{"formula": "iron aluminate (FeAl₂O₄)", "sg": "I4₁/amd", "case": "at T = 300 K", "xc": "r2SCAN+U", "lattice thermal conductivity [W/(m K)]": 15, "isotopically pure lattice thermal conductivity [W/(m K)]": 15, "lattice thermal conductivity in 100 nm grains [W/(m K)]": 9.0, "lattice thermal diffusivity [mm²/s]": 5.0, "isochoric heat capacity [MJ/(m³ K)]": 2.96, "heat capacity weighted anharmonic linewidth percent of frequency": 1.3}
{"formula": "CeYbS₃", "sg": "Cmcm", "xc": "r²SCAN", "formation energy [eV per atom]": -2.28}
{"formula": "tetratin triphosphide (Sn₄P₃)", "sg": "R3̄m", "xc": "r²SCAN", "root mean square Fermi speed [×10⁶ m/s]": 0.87, "coupling weighted logarithmic mean phonon energy [meV]": 16, "coupling weighted root mean square phonon energy [meV]": 20, "lambda times mean square phonon energy [meV²]": 180, "phonon energy below which half of lambda lies [meV]": 20, "highest phonon energy [meV]": 31}
{"formula": "Ca3ZnON2", "sg": "P4/mmm", "xc": "r²SCAN", "remark": "without LO-TO splitting", "highest zone-center phonon [cm⁻¹]": 699}
{"formula": "TeSe₃O", "sg": "P1", "xc": "r2SCAN+rVV10 and r2SCAN", "remark": "signs depend on the cell's orientation", "piezoelectric stress coefficient (e11) [C/m²]": 1.28, "piezoelectric stress coefficient (e12) [C/m²]": 0.34, "piezoelectric stress coefficient (e13) [C/m²]": 0.05, "piezoelectric stress coefficient (e14) [C/m²]": -0.08, "piezoelectric stress coefficient (e15) [C/m²]": 0.04, "piezoelectric stress coefficient (e16) [C/m²]": 0.01}
{"formula": "ZnIn₂SeS₃", "sg": "P1", "xc": "r2SCAN and r2SCAN+rVV10", "remark": "signs depend on the cell's orientation", "Pockels coefficient (r63) [pm/V]": -3.62, "Pockels coefficient (r52) [pm/V]": -3.11, "Pockels coefficient (r41) [pm/V]": -3.09, "Pockels coefficient (r43) [pm/V]": -0.46, "Pockels coefficient (r22) [pm/V]": -0.38, "Pockels coefficient (r62) [pm/V]": -0.36}
{"formula": "SbSiSe₃", "sg": "R3̄", "case": "holes", "xc": "HSE06 with spin–orbit coupling", "Seebeck coefficient at 900 K (doping 1e+18 per cm³) [μV/K]": 548, "Seebeck coefficient at 900 K (doping 1e+19 per cm³) [μV/K]": 417, "Seebeck coefficient at 900 K (doping 1e+20 per cm³) [μV/K]": 228, "Seebeck coefficient at 900 K (doping 1e+21 per cm³) [μV/K]": 88}
{"formula": "Na₃AgS₂", "sg": "Ibam", "xc": "r²SCAN", "rms displacement at 298 K (Na, a) [Å]": 0.142, "rms displacement at 298 K (Na, b) [Å]": 0.146, "rms displacement at 298 K (Na, c) [Å]": 0.138, "rms displacement at 298 K (Ag, a) [Å]": 0.135, "rms displacement at 298 K (Ag, b) [Å]": 0.131, "rms displacement at 298 K (Ag, c) [Å]": 0.236}
{"formula": "Fe(C₄H₄N₈)(SCN)₂·2H₂O", "sg": "P1̄", "case": "n-type carriers", "xc": "r2SCAN with spin–orbit coupling", "remark": "The undoped crystal's own electrons and holes change the coefficient by 10 μV/K or more up to 10¹⁹ per cm³ at 600 K and up to 10²⁰ at 900 K, and the second set's often at heavier doping and lower temperature too. Those values hang on the gap, and on giving electrons and holes the same relaxation time. r2SCAN usually makes a gap too narrow. HSE06 gives these bands a gap of 1.83 eV; The electrons are so heavy that they may hop rather than move in bands, which the calculation assumes", "Seebeck coefficient at 600 K (doping 1e+18 per cm³) [μV/K]": -123, "Seebeck coefficient at 600 K (doping 1e+19 per cm³) [μV/K]": -469, "Seebeck coefficient at 600 K (doping 1e+20 per cm³) [μV/K]": -341, "Seebeck coefficient at 600 K (doping 1e+21 per cm³) [μV/K]": -135}
{"formula": "C₁₆H₁₂MnN₂O₄", "sg": "P1̄", "xc": "r2SCAN+rVV10", "remark": "without LO-TO splitting", "highest zone-center phonon [cm⁻¹]": 3201}
{"formula": "Cs2AlP3O10", "sg": "P21/c", "case": "at 600 K", "xc": "r²SCAN", "cubic forces at classical thermal displacements percent of harmonic": 19, "four phonon percent of heat carrying phonons scattering": 32, "tunnelling percent of conductivity": 74}
{"formula": "Cu₂ZrTeSeS", "sg": "C2/m", "case": "at T = 300 K", "xc": "r²SCAN", "lattice thermal conductivity (a) [W/(m K)]": 1.9, "lattice thermal conductivity (b) [W/(m K)]": 3.7, "lattice thermal conductivity (c) [W/(m K)]": 1.0}
{"formula": "TlHPO3", "sg": "P21/c", "xc": "r²SCAN", "highest polar longitudinal frequency [cm-1]": 2760}
{"formula": "kieserite-type NiSeO₄·H₂O", "xc": "r2SCAN+U", "isochoric specific heat at 298 K [J/(g K)]": 0.623}
{"formula": "Sc₂RhCuGa₄", "sg": "Amm2", "xc": "r²SCAN", "electron phonon coupling lambda": 0.35, "three lowest branches share of lambda [%]": 28, "superconducting temperature [K]": 0.00, "superconducting temperature anisotropic [K]": 0.00, "Sommerfeld coefficient with phonon enhancement [mJ/(K² mol of formula units)]": 9.7, "states of both spins at Fermi level [per eV per atom]": 0.38}
{"formula": "ZrCl", "sg": "R-3m", "case": "electrons", "xc": "HSE06 with spin–orbit coupling", "Seebeck coefficient at 600 K (doping 1e+18 per cm³) [μV/K]": -33, "Seebeck coefficient at 600 K (doping 1e+19 per cm³) [μV/K]": -34, "Seebeck coefficient at 600 K (doping 1e+20 per cm³) [μV/K]": -46, "Seebeck coefficient at 600 K (doping 1e+21 per cm³) [μV/K]": -93}